Crystal, Case, Theory, Remark, D_0 [eV]
gas-phase dissociation Sn(SiMe3)Cl3 → SnCl3 + SiMe3, -, PBE0-D3(BJ)//ωB97X-D3(BJ), not checked against measurements, 3.05
the gas-phase dissociation SnMe3(CF3) → SnMe3 + CF3, -, PBE0-D3(BJ)//ωB97X-D3(BJ), not checked against measurements, 2.89
gas-phase dissociation LaHEt2 → LaEt2 + H, -, CCSD(T)//ωB97X-D3(BJ), not checked against measurements, 2.97
gas-phase bond fission of GeBrI yielding GeI + Br, -, ωB97M-V//ωB97X-D3(BJ), not checked against measurements, 3.27
gas-phase dissociation ZnEtBr → ZnEt + Br, -, CCSD(T)//ωB97X-D3(BJ), not checked against measurements, 4.13
gas-phase dissociation GaMe(SMe) → Ga(SMe) + CH3, -, CCSD(T)//ωB97X-D3(BJ), not checked against measurements, 1.16
the gas-phase dissociation AlH(NH2)2 → AlH(NH2) + NH2, -, r2SCAN-D4//ωB97X-D3(BJ), not checked against measurements, 4.33
gas-phase dissociation ZnMe(iPr) → Zn(iPr) + CH3, -, B2GP-PLYP-D3(BJ)//ωB97X-D3(BJ), not checked against measurements, 2.92
gas-phase dissociation SnH2(py) → SnH(py) + H, py: pyridine, CCSD(T)//ωB97X-D3(BJ), not checked against measurements, 2.72
gas-phase bond fission of GaH3 yielding GaH2 + H, -, ωB97M-V//ωB97X-D3(BJ), not checked against measurements, 3.40
gas-phase bond fission of YF3 yielding YF2 + F, -, PBE0-D3(BJ)//ωB97X-D3(BJ), not checked against measurements, 6.51
gas-phase dissociation AsEt → As + C2H5, -, PBE0-D3(BJ)//ωB97X-D3(BJ), not checked against measurements, 2.27
gas-phase bond fission of ReOCl3 yielding ReOCl2 + Cl, -, ωB97M-V//ωB97X-D3(BJ), not checked against measurements, 3.02
gas-phase bond fission of TiHF yielding TiF + H, -, ωB97M-V//ωB97X-D3(BJ), not checked against measurements, 2.85
gas-phase dissociation TiCl(OMe)2 → Ti(OMe)2 + Cl, -, r2SCAN-D4//ωB97X-D3(BJ), not checked against measurements, 5.02
the gas-phase dissociation Ni(CO)2(SMe2) → Ni(CO)2 + Me2S, -, B2GP-PLYP-D3(BJ)//ωB97X-D3(BJ), not checked against measurements, 1.48
dissociation of gaseous CoF(CO)2 into CoF(CO) and CO, -, B2GP-PLYP-D3(BJ)//ωB97X-D3(BJ), not checked against measurements; spin-contaminated, 0.58
gas-phase dissociation GeMe2(NMe2) → GeMe2 + NMe2, -, B2GP-PLYP-D3(BJ)//ωB97X-D3(BJ), not checked against measurements; a structure keeps a stray imaginary mode, 2.09
gas-phase bond fission of CoCl(CO)2 yielding Co(CO)2 + Cl, -, PBE0-D3(BJ)//ωB97X-D3(BJ), not checked against measurements; the double hybrid and the other functionals disagree, 3.91
the gas-phase dissociation BaF2 → BaF + F, -, r2SCAN-D4//ωB97X-D3(BJ), not checked against measurements, 6.07
dissociation of gaseous ZnCl(OH) into ZnCl and OH, -, B2GP-PLYP-D3(BJ)//ωB97X-D3(BJ), not checked against measurements, 4.11
gas-phase dissociation VO(OiPr) → V(OiPr) + O, -, CCSD(T)//ωB97X-D3(BJ), not checked against measurements; some of this molecule's thresholds have a large triples correction, 6.71
gas-phase dissociation AlH2(OSiMe3) → AlH2 + OSiMe3, -, r2SCAN-D4//ωB97X-D3(BJ), not checked against measurements, 5.51
gas-phase dissociation W(O)Me → WMe + O, -, ωB97M-V//ωB97X-D3(BJ), not checked against measurements, 7.27